DFT results

crystal & symmetry & system & functional & remark & substitution energy [eV] \\
\hline
ordered Sr$_{0.5}$Ca$_{1.5}$Zn & P4mm & $\mathrm{Au_{Zn}}$ defect (next to 4 Ca and 4 Sr), 1 in 8 & DFT (PBEsol) & - & -1.1 \\
In4GaAl3P8 & Cm & Ge substituting for Al (site 2 of 2), 1 in 6 & SevenNet-l3i5 (machine-learned potential) & - & 1.3 \\
C1 Si4 & I4$_1$/amd & $\mathrm{P_{Si}}$ defect (next to 2 C), 1 in 40 & DFT (LDA) & doubtful: it includes the strain energy of another functional's geometry & 0.6 \\
CsCrI3 & Pbcn & Se substituting for I (site 1 of 2), 1 in 24 & DFT (PBEsol) & - & 0.3 \\
Au12CuIn3 & P4/mmm & Sn substituting for In (site 1 of 2), 1 in 6 & hybrid DFT (HSE06) & - & 0.6 \\
gasparite-(La) (LaAsO$_4$) & - & $\mathrm{Ge_{As}}$ defect, 1 in 4 & hybrid DFT (HSE06) & doubtful: two programs disagree under PBEsol & 1.8 \\
ordered W$_{1.5}$Mo$_{1.5}$Al & Pmm2 & $\mathrm{Hf_{W}}$ defect (site 1 of 2), 1 in 12 & DFT (PBEsol) & - & -0.1 \\
stibnite Sb$_2$S$_3$ & - & $\mathrm{Hf_{Sb}}$ defect (3-fold site), 1 in 16 & DFT (LDA) & doubtful: it includes the strain energy of another functional's geometry & -3.2 \\
Al5 Mo1 & R$\bar{3}$c & $\mathrm{Li_{Mo}}$ defect, 1 in 8 & DFT (PBEsol) & - & 2.0 \\
Ag2 In1 Mg8 & Imm2 & $\mathrm{Ga_{In}}$ defect, 1 in 4 & r2SCAN+rVV10 & - & -0.1 \\
double perovskite NaLa$_2$RuO$_6$ & - & $\mathrm{Rh_{Ru}}$ defect, 1 in 4 & r2SCAN+rVV10 & not the ground state; doubtful & 1.8 \\
Ba2Mg4InGa3 & P-4m2 & Zn substituting for Mg (site 2 of 3), 1 in 16 & DFT (LDA) & doubtful: it includes the strain energy of another functional's geometry & 0.2 \\
Mg1 Ni4 O8 & R$\bar{3}$m & $\mathrm{Cl_{O}}$ defect (3-fold site), 1 in 16 & optPBE-vdW & not the ground state & 0.9 \\
orthorhombic perovskite SrZrO$_3$ & Pnma & $\mathrm{Rb_{Sr}}$ defect, 1 in 8 & GAM & doubtful: it includes the strain energy of another functional's geometry & 4.3 \\
Au3 Ga2 Pd3 & P$\bar{6}$2m & $\mathrm{Li_{Pd}}$ defect, 1 in 9 & PET-OMat-S (machine-learned potential) & - & -0.3 \\
Ta4W3Mo & Pmmm & Nb substituting for Ta (next to 4 Mo and 4 W), 1 in 16 & OFR2 & doubtful: it includes the strain energy of another functional's geometry & 0.1 \\
ordered Hg$_{0.5}$Zn$_{0.5}$Se & I$\bar{4}$2d & $\mathrm{In_{Zn}}$ defect, 1 in 8 & hybrid DFT (HSE06) & doubtful: it includes the strain energy of another functional's geometry & 1.1 \\
Hf1 Nb2 P1 & Cmcm & $\mathrm{Mo_{Hf}}$ defect, 1 in 6 & MACE-MPA-0 (machine-learned potential) & - & 1.4 \\
Al2 Ga6 N1 P7 & R3m & $\mathrm{Se_{P}}$ defect (site 3 of 7), 1 in 21 & r2SCAN+D4 & - & 0.5 \\
SrAgO2 & P4/mmm & Au substituting for Ag, 1 in 8 & hybrid DFT (HSE06) & doubtful: the cells may differ in a second way, such as a distortion that only some of them made, so their differences needn't come from the stated change & -0.7 \\
C11b MoGe$_2$ & - & $\mathrm{Ta_{Ge}}$ defect, 1 in 18 & DFT (r2SCAN) & - & 1.1 \\
TbAl2 & Fd-3m & Sn substituting for Al, 1 in 16 & DFT (PBEsol) & - & -0.1 \\
O3 W1 & P2$_1$2$_1$2$_1$ & $\mathrm{Mo_{W}}$ defect, 1 in 8 & DFT (PBEsol) & - & 1.0 \\
In3 Ni2 & P$\bar{3}$m1 & $\mathrm{Ir_{In}}$ defect (6-fold site), 1 in 18 & hybrid DFT (HSE06) & doubtful & 1.7 \\